| Formula | Case | Functional | Remark | Result |
|---|---|---|---|---|
| the reaction CHNH2* → NH2* + CH* on Si-terminated C54-TiSi2(111) | - | harmonic transition-state theory on optB88-vdW//rev-vdW-DF2 | the same calculation in rev-vdW-DF2 missed its lab check on barriers | lg(k_fwd/s⁻¹) at 200 °C 2.9; lg(k_fwd/s⁻¹) at 300 °C 4.7; lg(k_fwd/s⁻¹) at 400 °C 5.9; base-10 logarithm of the per-site reverse rate constant in s⁻¹ at 300 °C and unit coverages -3.7 |
| Ta(110) (clean surface) | reaction HfCl4 → HfCl2* + Cl* + Cl* (in which further bonds part too), 1.23 nm² cell | r2SCAN+rVV10 | this method missed its lab check on barriers; a higher saddle may lie on the way | transition-state energy relative to the separated reactants -3.43 eV; highest barrier measured from an on-path minimum 0.02 eV |